Computed values

| crystal | symmetry | case | method | remark | result |
|---|---|---|---|---|---|
| MgCd2Cl6 | C2/m | sheet, 1 layer | HSE06+D3 | - | calculated minimum direct energy gap 5.642 eV |
| Sc3Ir2Sn | P4/mmm | - | DFT (PBEsol) | - | calculated band gap 0.00 eV |
| orthorhombic CrOCl | Pmmn | freestanding sheet, 2L | rev-vdW-DF2 | - | net spin moment 1.00 μB per atom |
| triclinic Al$_3$Ga$_5$As$_8$ | P1 | V$_{Ga}$ (q = 0) center (site 4 of 5), 32-site supercell, all Δμ = 0 relative to the elemental phases | DFT (r2SCAN) | doubtful | energy of formation 3.76 eV |
| monoclinic AuTlI$_6$ | C2/m | (100) surface plane, 14.4 Å thin film | DFT (PBEsol) | - | ionization potential 5.72 eV |
| monoclinic SnSi$_4$Ge$_4$C | Cm | - | BLYP | doubtful: it includes the strain energy of another functional's geometry | enthalpy of mixing ΔH$_{mix}$ from the Cm end members SnSi$_8$C and SnGe$_8$C 6.693 meV per atom |
| tetragonal Ni$_2$PtCo | P4/mmm | Fe$_{Ni}$ center, dopant: Fe, 12.5% | DFT (PBEsol) | - | a 3.613 Å; c-axis length 3.606 Å; ⟨d$_{NN}$⟩ (dopant site, 12-fold coordination) 2.556 Å; relative change in volume per atom 0.487 % |
| tetragonal AgSc$_2$Si$_2$ | P4/mbm | Zr$_{Sc}$ center, substituted fraction x = 1/12 | DFT (PBEsol) | - | electronic DOS in a window of about ±0.4 eV centered on the Fermi energy 0.470 states/eV per atom |
| tetragonal Sn$_8$IrCa$_2$ | P4/mmm | V$_{Sn}$ (q = 0) center (site 1 of 3), 33-site supercell, all Δμ = 0 relative to the elemental phases | hybrid DFT (HSE06) | doubtful: it includes the strain energy of another functional's geometry | energy of formation 0.70 eV |
| tetragonal YLiB$_4$H$_{16}$ | P$\bar{4}$2m | V$_{H}$ (q = 0) center (site 1 of 3), 44-site supercell, all Δμ = 0 relative to the elemental phases | r2SCAN+rVV10 | doubtful: it includes the strain energy of another functional's geometry | energy of formation 1.84 eV |
| CsGeO6I | P312 | neutral Li interstitial, 27-atom cell, from the pure elements | AM05 | doubtful: it includes the strain energy of another functional's geometry | energy of formation -2.01 eV |
| orthorhombic CoPO$_4$ | Pnma | Ni$_{Co}$ center, dopant: Ni, 25% | r2SCAN+rVV10 | not the ground state | net spin magnetic moment per cell 13 μB; largest atomic spin magnetic moment 3.030 μB |
| cubic Zn$_7$Rh | Fm$\bar{3}$m | Pt$_{Rh}$ center, substituted fraction x = 1/4 | DFT (LDA) | - | substitutional energy -0.03 eV |
| orthorhombic BaSeS | Cmcm | freestanding sheet, 2L | HSE06+D3 | - | EA 3.06 eV |
| CoAuIn3 | P3m1 | Sn substituting for In (9-fold site), 1 in 18 | DFT (PBEsol) | - | substitutional energy 0.02 eV |
| infinite-layer CuSrO$_2$ | P4/mmm | F$_{O}$ center, substituted fraction x = 1/16 | r2SCAN+rVV10 | - | substitutional energy -1.66 eV |